First-principles data

NiSn (Pm-3m, #221) / HISS / computed band gap: 0.00 eV
ordered Ta0.5Nb0.5Pd (P4/mmm, #123) / AM05 / density of states within about 0.2 eV of the Fermi level: 0.756 states/eV per atom
GeMo2 (I4/mcm, #140) / HSE06 / volume: 15.1 Å³/atom
Ba2MgH6 (P-3m1) / RPA@r²SCAN / formation energy: -0.56 eV/atom
Hf2Mn3Fe (R-3m), +1% uniaxial strain along [0001] / HSE06 (remark: doubtful) / energy relative to the unstrained cell: 1.202 meV/atom / uniaxial stress, positive in tension: 1.913 GPa
CaGe2Se4Sr (P2/m, #10), -1.2% biaxial strain in the (001) plane / WC / energy relative to the unstrained cell: 1.965 meV/atom / mean in-plane stress, positive in tension: -1.029 GPa
Al3Si2 (R-3m, #166) / r²SCAN / formation energy: 0.26 eV/atom
Gd3Na2RbS6 (C2/m, #12) / SevenNet-0 (machine-learned potential) / volume: 25.6 Å³/atom
AlInS3 (R3m, #160), +0.75% biaxial strain in the (0001) plane / rev-vdW-DF2 / energy relative to the unstrained cell: 0.920 meV/atom / mean in-plane stress, positive in tension: 0.958 GPa
ordered AlAs0.4Sb0.6 (I-4m2, #119) / r²SCAN / lowest optical phonon at the zone centre (negative if imaginary): 57.61 cm⁻¹ / mean lattice thermal conductivity at 300 K: 38.98 W/(m K) / lattice thermal conductivity across the c axis at 300 K: 45.37 W/(m K) / mean lattice thermal conductivity at 300 K with a single isotope of each element: 40.00 W/(m K)
CsF6SnTl (P312, #149) / PET-MAD-S 1.6 (machine-learned potential) / shear modulus (Hill average): 5.51 GPa / Young's modulus (Hill average): 14.88 GPa / elastic constant C11: 36.67 GPa / elastic constant C12: 28.62 GPa / elastic constant C13: 11.72 GPa / elastic constant C33: 12.15 GPa
CdHg2Te5Zn2 (R3m, #160) / Stillinger-Weber (force field) / volume: 31.5 Å³/atom